Calculated properties

| compound | symmetry | case | theory | remark | result |
|---|---|---|---|---|---|
| wurtzite aluminum nitride | P6₃mc | point defect Pt_Al | DFT-r2SCAN | the spin is unsure | number of unpaired electrons in the -3 charge state 0.0; Pt site-projected magnetic moment inside the PAW augmentation sphere, defect charge +2 0.42 Bohr magnetons; Pt site-projected magnetic moment inside the PAW augmentation sphere, defect charge +1 0.86 Bohr magnetons; Pt site-projected magnetic moment inside the PAW augmentation sphere, defect charge 0 1.40 Bohr magnetons; Pt site-projected magnetic moment inside the PAW augmentation sphere, defect charge -1 1.02 Bohr magnetons; Pt site-projected magnetic moment inside the PAW augmentation sphere, defect charge -2 0.55 Bohr magnetons |
| cubic aluminum arsenide | - | point defect Pd_Al | DFT-r2SCAN | the spin is unsure | number of unpaired electrons in the -2 charge state 1; Pd site-projected magnetic moment inside the PAW augmentation sphere, defect charge -2 0.38 Bohr magnetons |
| zinc-blende cadmium sulfide | F-43m | point defect Cr_Cd | DFT-r2SCAN | - | number of unpaired electrons in the +2 charge state 2; number of unpaired electrons in the +1 charge state 3; number of unpaired electrons in the 0 charge state 4; Cr site-projected magnetic moment inside the PAW augmentation sphere, defect charge +2 2.10 Bohr magnetons; Cr site-projected magnetic moment inside the PAW augmentation sphere, defect charge +1 2.74 Bohr magnetons; Cr site-projected magnetic moment inside the PAW augmentation sphere, defect charge 0 3.33 Bohr magnetons |
| diamond-cubic germanium | Fd-3m | point defect W_Ge | DFT-r2SCAN | the spin is unsure | number of unpaired electrons in the 0 charge state 2; W site-projected magnetic moment inside the PAW augmentation sphere, defect charge 0 1.64 Bohr magnetons |
| indium gallium zinc oxide | R3m | point defect Mg_In | DFT-r2SCAN | - | number of unpaired electrons in the +1 charge state 0.0; number of unpaired electrons in the 0 charge state 1; number of unpaired electrons in the -1 charge state 0.0 |
| zinc telluride | F-43m | point defect Siᵢ | r²SCAN+rVV10 | the spin is unsure; a lower state may be missing | number of unpaired electrons in the +2 charge state 0.0; number of unpaired electrons in the 0 charge state 0.0; number of unpaired electrons in the -1 charge state 1; number of unpaired electrons in the -2 charge state 0.0; Si site-projected magnetic moment inside the PAW augmentation sphere, defect charge -1 0.11 Bohr magnetons |
| wurtzite indium nitride | - | point defect Feᵢ | DFT-r2SCAN | a lower state may be missing | number of unpaired electrons in the +3 charge state 5; number of unpaired electrons in the +2 charge state 4; Fe site-projected magnetic moment inside the PAW augmentation sphere, defect charge +3 3.58 Bohr magnetons; Fe site-projected magnetic moment inside the PAW augmentation sphere, defect charge +2 3.24 Bohr magnetons |
| α-alumina | R-3c | point defect Re_Al | DFT-r2SCAN | the spin is unsure | number of unpaired electrons in the +4 charge state 0.0; number of unpaired electrons in the +3 charge state 1; number of unpaired electrons in the +2 charge state 2; number of unpaired electrons in the +1 charge state 3; number of unpaired electrons in the 0 charge state 2; number of unpaired electrons in the -1 charge state 1 |
| carbon | Fd-3m | point defect Br_C | DFT-r2SCAN | the spin is unsure | number of unpaired electrons in the +3 charge state 0.0; number of unpaired electrons in the +2 charge state 1; number of unpaired electrons in the +1 charge state 0.0; number of unpaired electrons in the 0 charge state 1; number of unpaired electrons in the -1 charge state 2; Br site-projected magnetic moment inside the PAW augmentation sphere, defect charge +2 0.14 Bohr magnetons |
| magnesium aluminate spinel | - | point defect Nᵢ | DFT-r2SCAN | the spin is unsure; a lower state may be missing | number of unpaired electrons in the +3 charge state 0.0; number of unpaired electrons in the +1 charge state 2; number of unpaired electrons in the 0 charge state 1; number of unpaired electrons in the -1 charge state 0.0; number of unpaired electrons in the -3 charge state 0.0; N site-projected magnetic moment inside the PAW augmentation sphere, defect charge +1 0.82 Bohr magnetons |
| rutile tin dioxide | - | point defect Agᵢ | DFT-r2SCAN | the spin is unsure; a lower state may be missing | number of unpaired electrons in the +3 charge state 0.0; number of unpaired electrons in the +2 charge state 1; number of unpaired electrons in the +1 charge state 0.0; Ag site-projected magnetic moment inside the PAW augmentation sphere, defect charge +2 0.40 Bohr magnetons |
| bixbyite indium oxide | Ia-3 | point defect Mn_In, on the 24d site with 6 O neighbours at a mean 2.19 Å | DFT-r2SCAN | - | number of unpaired electrons in the +2 charge state 2; Mn site-projected magnetic moment inside the PAW augmentation sphere, defect charge +2 2.37 Bohr magnetons |
| cubic perovskite strontium titanate | - | point defect Ga_Ti | DFT-r2SCAN | - | number of unpaired electrons in the +1 charge state 0.0; number of unpaired electrons in the 0 charge state 1; number of unpaired electrons in the -1 charge state 0.0 |
| ferroelectric LiTaO3 | R3c | interstitial Ru | DFT-r2SCAN | the spin is unsure; a lower state may be missing | number of unpaired electrons in the +6 charge state 2; number of unpaired electrons in the +5 charge state 3; number of unpaired electrons in the +4 charge state 2; number of unpaired electrons in the +3 charge state 1; number of unpaired electrons in the +2 charge state 0.0; number of unpaired electrons in the +1 charge state 1 |
| ceria (CeO₂) | Fm-3m | point defect Y_Ce | DFT-r2SCAN | - | number of unpaired electrons in the +2 charge state 1; number of unpaired electrons in the +1 charge state 0.0; number of unpaired electrons in the -1 charge state 0.0; Y site-projected magnetic moment inside the PAW augmentation sphere, defect charge +2 -0.01 Bohr magnetons |
| scandium aluminum nitride ScAl₇N₈ | Cm | point defect B_N, an ordered alloy, on the 2a site with 4 Al neighbours at a mean 1.94 Å | DFT-r2SCAN | the spin is unsure | number of unpaired electrons in the +4 charge state 0.0; number of unpaired electrons in the +3 charge state 1; number of unpaired electrons in the +1 charge state 3; number of unpaired electrons in the 0 charge state 2; number of unpaired electrons in the -1 charge state 1; number of unpaired electrons in the -2 charge state 0.0 |
| WO3 | P21/c | Zr on W's site | DFT-r2SCAN | - | number of unpaired electrons in the +2 charge state 0.0; number of unpaired electrons in the +1 charge state 1; number of unpaired electrons in the 0 charge state 0.0; number of unpaired electrons in the -2 charge state 0.0 |
| romarchite (tin monoxide) | - | point defect Ruᵢ | r²SCAN+rVV10 | the spin is unsure; a lower state may be missing | number of unpaired electrons in the +2 charge state 0.0; number of unpaired electrons in the +1 charge state 1; Ru site-projected magnetic moment inside the PAW augmentation sphere, defect charge +1 0.60 Bohr magnetons |
| 3C-SiC | F-43m | Cr on Si's site | DFT-r2SCAN | - | number of unpaired electrons in the +2 charge state 0.0; number of unpaired electrons in the +1 charge state 1; number of unpaired electrons in the 0 charge state 2; Cr site-projected magnetic moment inside the PAW augmentation sphere, defect charge +1 1.11 Bohr magnetons; Cr site-projected magnetic moment inside the PAW augmentation sphere, defect charge 0 1.90 Bohr magnetons |
| zirconia | Pca2₁ | point defect Ca_Zr | DFT-r2SCAN | - | number of unpaired electrons in the 0 charge state 0.0; number of unpaired electrons in the -1 charge state 1; number of unpaired electrons in the -2 charge state 0.0 |
| CuAu-ordered GaAlAs₂ | P-4m2 | point defect Mo_Al, an ordered alloy | DFT-r2SCAN | the spin is unsure | number of unpaired electrons in the +1 charge state 2; number of unpaired electrons in the -1 charge state 0.0; Mo site-projected magnetic moment inside the PAW augmentation sphere, defect charge +1 1.71 Bohr magnetons |
| monoclinic hafnium oxide | - | point defect C_O, on the 4e site with 3 Hf + 1 O neighbours at a mean 2.19 Å | DFT-r2SCAN | the spin is unsure | number of unpaired electrons in the -2 charge state 0.0 |
| 2H-WS2 | P63/mmc | Ag on W's site | r²SCAN+rVV10 | the spin is unsure; a lower state may be missing | number of unpaired electrons in the -2 charge state 1; Ag site-projected magnetic moment inside the PAW augmentation sphere, defect charge -2 0.07 Bohr magnetons |
| rutile TiO2 | P42/mnm | interstitial W | DFT-r2SCAN | the spin is unsure; a lower state may be missing | number of unpaired electrons in the +2 charge state 0.0; number of unpaired electrons in the +1 charge state 1; number of unpaired electrons in the 0 charge state 0.0 |
| corundum-type gallium oxide | - | point defect Na_Ga | DFT-r2SCAN | - | number of unpaired electrons in the +2 charge state 0.0; number of unpaired electrons in the -1 charge state 1; number of unpaired electrons in the -2 charge state 0.0 |
| tetragonal perovskite barium titanate | - | point defect W_Ba | DFT-r2SCAN | the perfect host is probably unstable at 0 K; the spin is unsure | number of unpaired electrons in the +4 charge state 0.0; number of unpaired electrons in the +3 charge state 1; number of unpaired electrons in the +2 charge state 2; W site-projected magnetic moment inside the PAW augmentation sphere, defect charge +3 0.83 Bohr magnetons; W site-projected magnetic moment inside the PAW augmentation sphere, defect charge +2 1.62 Bohr magnetons |
| wurtzite BeO | P63mc | interstitial P | DFT-r2SCAN | the spin is unsure; a lower state may be missing; the guest may have taken a host atom's site | number of unpaired electrons in the +3 charge state 0.0; number of unpaired electrons in the -3 charge state 0.0 |
| indium aluminum nitride InAl₇N₈ | Cm | point defect Zn_In, an ordered alloy | DFT-r2SCAN | - | number of unpaired electrons in the 0 charge state 1; number of unpaired electrons in the -1 charge state 0.0 |
| zinc-blende gallium arsenide | F-43m | point defect Ruᵢ | DFT-r2SCAN | the spin is unsure; a lower state may be missing | number of unpaired electrons in the +2 charge state 0.0; number of unpaired electrons in the +1 charge state 1; number of unpaired electrons in the 0 charge state 2; Ru site-projected magnetic moment inside the PAW augmentation sphere, defect charge +1 0.82 Bohr magnetons; Ru site-projected magnetic moment inside the PAW augmentation sphere, defect charge 0 1.50 Bohr magnetons |
| α-molybdenum ditelluride | - | point defect P_Mo | r²SCAN+rVV10 | the spin is unsure | number of unpaired electrons in the 0 charge state 1; number of unpaired electrons in the -1 charge state 0.0; P site-projected magnetic moment inside the PAW augmentation sphere, defect charge 0 -0.01 Bohr magnetons |
| cubic indium phosphide | F-43m | point defect Niᵢ | r²SCAN+rVV10 | a lower state may be missing | number of unpaired electrons in the +1 charge state 1; number of unpaired electrons in the 0 charge state 0.0; Ni site-projected magnetic moment inside the PAW augmentation sphere, defect charge +1 0.59 Bohr magnetons |
| zinc-blende gallium phosphide | F-43m | point defect Znᵢ | DFT-r2SCAN | a lower state may be missing; the guest may have taken a host atom's site | number of unpaired electrons in the 0 charge state 0.0 |